{"formula": "CH3F adsorbed on Si(100)-(2×1) with one OH and one H per dimer, all OH on the same side of the row", "case": "0.85 intact molecules per nm²", "xc": "r2SCAN+rVV10", "deformation energy of the surface [eV]": 0.04, "deformation energy of the adsorbate [eV]": 0.00, "interaction energy of the deformed adsorbate and surface [eV]": -0.38, "nonlocal dispersion term of the adsorption energy [eV]": -0.13, "zero-point energy change on adsorption [eV]": 0.03, "highest harmonic wavenumber of the adsorbate [cm-1]": 3155}
{"formula": "hydroxylated bixbyite Y2O3(111), with 3.1 bridging OH per nm²", "case": "C atom (in C6H6N; bonded to H and 2 C; C-C 1.38 to 1.40 Å; one of 2 alike) of the adsorbed product of the step OH* + aniline → NHPh* + H2O, coverage 0.52 per nm²", "xc": "PBEsol ΔSCF on r2SCAN+rVV10 geometries", "remark": "not checked against measurements; the product may have lower forms", "core-level C 1s binding-energy shift (relative to C bonded to H and 2 C in gaseous aniline, 1.39 and 1.40 Å from its heavy neighbours) [eV]": -1.01}
{"formula": "amorphous In-Ga-Zn oxide (In:Ga:Zn = 1:3:6)", "case": "Zn atom (bonded to 3 O; to 4 O without the defect; 2.20 Å from the defect) at an O vacancy (charge 0; the missing O was bonded to 1 Ga and 2 Zn; nearest metals Zn at 1.6 Å, Ga at 1.6 Å, Zn at 2.2 Å, Zn at 2.6 Å and Ga at 3.3 Å)", "xc": "HSE06 on r2SCAN geometries", "remark": "such values missed their lab check; a learned potential made the glass", "quadrupole coupling C_Q of ⁶⁷Zn [MHz]": 48.8}
{"formula": "the gas-phase dissociation CH2(SiMe3)2 → CH2SiMe3 + SiMe3", "case": "parent molecule: bis(trimethylsilyl)methane", "xc": "CCSD(T)//ωB97X-D3(BJ)", "remark": "not checked against measurements", "bond dissociation energy at 0 K [eV]": 3.96}
{"formula": "aqueous [Cd(C6H4N3)(H2O)5]⁺ ion", "case": "octahedral, singlet, ligand bound by 1 ring N; ligand, in any protonation state: benzotriazole", "xc": "B3LYP-D4/C-PCM with no outer waters", "highest harmonic wavenumber [cm-1]": 3830}
{"formula": "Si3N4/GaN (polar faces)", "case": "N atom (bonded to 1 H at 1.02 Å and 3 Ga at 1.92 to 1.94 Å; 0.9 Å into the GaN from the interface at the N face (000-1) of GaN) in a stack", "xc": "DFT-HSE06", "remark": "one small model of the interface", "intrinsic-atomic-orbital (IAO) charge of N (ground state) [e]": -0.83}
{"formula": "dissociative electron ionisation of isolated TiH2Cl2 to TiH2Cl⁺ + Cl + 2e⁻ (cation rearranged)", "xc": "CCSD(T)//ωB97X-D3(BJ)", "remark": "not checked against measurements; a large triples correction", "thermochemical threshold energy at 0 K [eV]": 12.07}
{"formula": "tetragonal (P42/nmc) HfO2 with La on 6.25% of the cation sites, compensating vacancies on 1.56% of the O sites and uncompensated vacancies on 3.12% of the O sites", "case": "stress-free, one quasi-random Hf30La2O61 cell", "xc": "DFT (LDA)", "remark": "not checked against measurements; the tetragonal cell is distorted, and is tetragonal only on average", "shortest edge of the pseudocubic cell [Å]": 5.056, "middle edge of the pseudocubic cell [Å]": 5.059, "longest edge of the pseudocubic cell [Å]": 5.088}
{"formula": "Ta(C2H5)F4(ads) → TaF4(ads) + C2H5(ads) on Al3Ta(110) with Al termination", "xc": "rev-vdW-DF2", "remark": "this method puts whole depositions too far uphill", "reaction energy (each species adsorbed separately) [eV]": -0.10}
{"formula": "OH⁻-induced splitting of the Zr–N bond in the oxidized zirconium nitride surface model Zr(OH)3-NHZr(OH)3 under aqueous conditions", "case": "hydrolysis reaction, 3 additional explicit waters, etchant concentration 1 mol/L", "xc": "ωB97M-V/SMD//B3LYP-D4", "remark": "this method missed its lab check; the change with temperature is unreliable; rough, as its top isn't a saddle; the metal has fewer neighbors than in many solids, so may react far more easily than its film; the metal may hold too few waters; ωB97M-V's barriers on metals are below measured ones; forms with a further bridge, which can be much lower, were left out", "Gibbs energy barrier at 80 °C (largest rise from the reactants or any minimum reached first) [kJ/mol]": 44.5, "log10 of the Eyring rate per bond in s⁻¹ (80 °C, 1 mol/L of etchant)": 6.3}
{"formula": "Ir_i diffusion along the Σ3 (112)[1-10] symmetric tilt boundary in IrAl (CsCl type)", "xc": "DFT-r2SCAN", "remark": "not checked against measurements", "segregation energy from the same defect in bulk IrAl (negative if bound) [eV]": -2.95}
{"formula": "bare Mo(110)", "case": "reaction Ta(NMe2)5 → TaC8H24N4* + C2H6N* (Ta(NMe2)5 = pentakis(dimethylamido)tantalum), 1.12 nm² cell", "xc": "RPBE//r2SCAN+rVV10", "remark": "r2SCAN+rVV10 missed its lab check on barriers; the saddle may be that of another motion", "transition-state energy (relative to the separated reactants) [eV]": 1.98}
{"formula": "a-In–Ga–Zn–O with cation ratio In:Ga:Zn = 2:1:1", "case": "O atom (neighbours In at 2.15 Å (which has 5 O), In at 2.23 Å (5 O), In at 2.27 Å (6 O), In at 2.27 Å (6 O)), quenched sample no. 7, free of defects", "xc": "r2SCAN ΔSCF", "remark": "not checked against measurements; a learned potential made the glass", "core-level O 1s binding-energy shift (relative to its element's mean in the defect-free film) [eV]": -0.25}
{"formula": "hydroxylated tetragonal SrTiO3(001), SrO-ended, with 3.3 OH that bridge two Sr and 3.3 lattice OH per nm²", "case": "etch step *Sr + *OH + HF(g) → *Sr-F + H2O(g) (HF turning OH into H2O, with its F going to Sr), 1.21 nm² supercell", "xc": "HSE06-D3(BJ)//r2SCAN+rVV10", "remark": "not checked against measurements; a better way to the gas may need less; no saddle was found; the surface is metastable, as it has a lower form", "overall barrier (largest rise from any state to a later one, desorption included) [eV]": 1.33}
{"formula": "CrB-type ZrAl", "case": "geometry optimized at the r²SCAN level, axis convention a < c < b", "xc": "DFT-r2SCAN", "product ρλ of resistivity and mean free path (constant mean free path, along a) [×10⁻¹⁶ Ω m²]": 7.30, "product ρλ of resistivity and mean free path (constant mean free path, along b) [×10⁻¹⁶ Ω m²]": 22.2, "product ρλ of resistivity and mean free path (constant mean free path, along c) [×10⁻¹⁶ Ω m²]": 20.9, "product ρλ of resistivity and mean free path (constant mean free path, from the conductivity's mean over directions) [×10⁻¹⁶ Ω m²]": 13.1}
{"formula": "amorphous InGaZnO4 quenched at 270 K/ps", "case": "H atom (of a hydroxyl; nearest O at 0.975 and 2.08 Å; its O has Zn at 2.00 Å (which has 5 O), Ga at 2.05 Å (6 O), In at 2.25 Å (6 O)) at interstitial H (charge -1; as a hydroxyl; nearest metals Zn at 2.5 Å, Ga at 2.8 Å, In at 2.9 Å, Zn at 3.0 Å and Ga at 3.1 Å)", "xc": "HSE06 on r2SCAN geometries", "remark": "such values missed their lab check, which had only other elements; a learned potential made the glass; metals trap two of the electrons, and in HSE06 such forms are almost never as stable as charge +1; includes a lasting rearrangement of the glass", "quadrupole coupling C_Q of ²H [MHz]": 0.268, "field-gradient asymmetry η": 0.01}
{"formula": "amorphous Al2O3 bearing 7.2 OH groups per square nanometer", "case": "surface Al atom (bonded to 5 O, and to O of the adsorbate; 1.9 Å below the adsorbate-free surface's top heavy atom) beside intact adsorbed EtCOOH, areal coverage of 0.90 per square nanometer", "xc": "r2SCAN on r2SCAN+rVV10 geometries", "remark": "one small patch, and a learned potential made the glass; the surface is metastable, as it has a lower form", "Bader charge of Al (ground state) [e]": 2.53, "Bader charge of Al (with the core hole, counting its charge) [e]": 2.99}
{"formula": "180° wall between polar domains on the (21-30) plane of wurtzite CuI", "case": "IDB* wall with one kink per 2.5 unit cells, moving by kink propagation, +3% biaxial strain in the basal plane", "xc": "r2SCAN+rVV10", "mean bond length of Cu (inside a domain) [Å]": 2.623, "mean bond length of Cu (at the wall) [Å]": 2.637, "mean bond length of Cu (at the moving wall's transition state) [Å]": 2.629}
{"formula": "gaseous C2F3I", "case": "name: trifluoroiodoethylene", "xc": "ωB97M-V//ωB97X-D3(BJ)", "change in the cation's energy on relaxing from the neutral's geometry [eV]": -0.32}
{"formula": "an isolated pair of neutral Re and Pt atoms", "case": "lowest electronic state found, relative to the separate atoms", "xc": "scalar-relativistic PBE0", "remark": "not checked against measurements", "interaction energy (1 Å apart) [eV]": 303.8}
{"formula": "anatase cell of 16 TiO2 units with yttrium replacing 1 of the titanium atoms and 1 H in the interstices", "case": "stress-free Pm cell, most stable ordering found, in the frame of the ideal anatase cell with a ≤ b", "xc": "DFT-PBEsol", "remark": "the same calculation in PBEsol on the r2SCAN+rVV10 structure missed its lab check", "optical permittivity along a": 6.37, "optical permittivity along b": 6.48, "optical permittivity along c": 5.95}
{"formula": "dissociation of SbO2Cl into SbO2 and Cl in the gas phase", "xc": "B2GP-PLYP-D3(BJ)//ωB97X-D3(BJ)", "remark": "not checked against measurements", "bond dissociation energy at 0 K [eV]": 2.60}
{"formula": "the aqueous cleavage of the Si-N bond of Si(NH2)2(OH)-NHSiH3 (a cluster model of silicon nitride) by OH⁻", "case": "no further explicit waters, etchant at 1 mol/L, associative path", "xc": "PBE0-D3(BJ)/SMD//B3LYP-D4", "remark": "this method missed its lab check; with so few waters the separated reactants lie too high, so the etchant seems too reactive; ωB97M-V's Si-N barriers are far below those from measured etch rates", "Gibbs energy barrier at 25 °C (largest rise from the reactants or any minimum reached first) [kJ/mol]": 73.3, "log10 of the Eyring rate per bond in s⁻¹ (25 °C, 1 mol/L of etchant)": -0.1}
{"formula": "ZrPd", "sg": "Cmcm", "case": "r2SCAN structure, axes a < c < b", "xc": "r2SCAN+SOC", "remark": "the lattice has imaginary phonons at 295 K in one or more functionals", "mean Fermi velocity [×10⁵ m/s]": 4.52}